Simulation summary

1. RuAl (Pm-3m, No. 221), crystal surface cut parallel to the (5 -1 1) plane, unreconstructed, vicinal to Al-ended (100), third lowest-energy edge termination in PBEsol at midway chemical potentials, whose least coordinated atom is Al with 7 neighbours, with 1 fewer Al atom per period than the crystal and its terraces would have: r²SCAN+rVV10 on rescaled PBEsol geometries (remark: not checked against measurements; run without spin, though a magnetic state lies lower) surface energy (chemical potentials midway between the pure elements' limits) 2.30 J/m2
2. Ni2Si (Pnma, No. 62), (111) slab, outer planes as cut: Ni/Ni/Ni/Ni at depths of 0.0/0.2/0.3/0.4 Å, axes: 5.0 × 3.7 × 7.0 Å: optB88-vdW//rev-vdW-DF2 (remark: not checked against measurements) surface energy (at mid-range chemical potentials) 2.46 J/m2
3. a free-standing (-101) film of 8 cation layers cut from monoclinic (P21/c) Hf0.5Zr0.5O2, Hf and Zr in alternate planes, with 1 × (O added as a peroxide) on each face per 35 Å² cell: HSE06 on r²SCAN+rVV10 geometries (remark: not checked against measurements) surface energy (mean of both faces, relative to the crystal and free O2 at 0 K) 1.48 J/m2, energy relative to the bulk monoclinic (P21/c) phase and free O2 at 0 K 404.3 meV per cation, energy change from the bare film (per O added as a peroxide, taking up O2, negative if favorable) 0.149 eV, magnitude of the difference between its faces' vacuum levels 1.26 eV, change in ionisation energy from the bare film (from the bulk band edge, mean of both faces) 1.09 eV
4. freestanding (211)-oriented antipolar Pbca HfO2 thin film with a thickness of 3 cation layers, pristine surface, indexed using lattice parameters 10.0, 5.2 and 5.0 Å: LDA on r²SCAN+rVV10 geometries (remark: not checked against measurements) surface energy (mean of both faces) 1.55 J/m2, energy relative to the bulk monoclinic (P21/c) phase 751.5 meV per cation, energy of the crystal that it was cut from relative to the bulk monoclinic (P21/c) phase 28.9 meV per cation, magnitude of the difference between its faces' vacuum levels 0.00 eV
5. m-ZrO2 (-111) slab in vacuum (P21/c, 5 cation layers), uncapped, biaxial strain: -3%: PBEsol on r²SCAN+rVV10 geometries (remark: not checked against measurements) surface energy (mean of both faces, relative to the equally strained crystal) 0.97 J/m2, energy relative to the bulk monoclinic (P21/c) phase without strain 323.0 meV per cation, energy of the equally strained crystal that it was cut from relative to the bulk monoclinic (P21/c) phase without strain 70.1 meV per cation, magnitude of the difference between its faces' vacuum levels 0.00 eV
6. freestanding anatase (I41/amd) TiO2 (112) slab with 6 cation layers, with 4 adsorbed H2O per face in a 29 Å² surface unit cell: r²SCAN on r²SCAN+rVV10 geometries (remark: the same calculation in r2SCAN+rVV10 missed its lab check) surface energy (mean of both faces, relative to the crystal and free H2O at 0 K) -0.91 J/m2, energy change from the bare film (per H2O taken up, negative if favorable) -0.863 eV
7. CuAl (C2/m, No. 12), (201) slab, outer planes as cut: AlCu/Al/Cu2/Cu at depths of 0.0/0.1/0.7/0.8 Å, axes: 12.1 × 4.1 × 6.9 Å: rev-vdW-DF2 (remark: not checked against measurements) surface energy (at mid-range chemical potentials) 1.44 J/m2, surface energy (Al-poor limit) 1.43 J/m2, surface energy (Al-rich limit) 1.46 J/m2
8. IrAl (Pm-3m), (111) surface, outer planes as cut: Al/Ir/Al/Ir at depths of 0.0/0.9/1.7/2.6 Å: rev-vdW-DF2 (remark: not checked against measurements) surface energy (at mid-range chemical potentials) 1.99 J/m2, surface energy (Al-poor limit) 2.36 J/m2, surface energy (Al-rich limit) 1.61 J/m2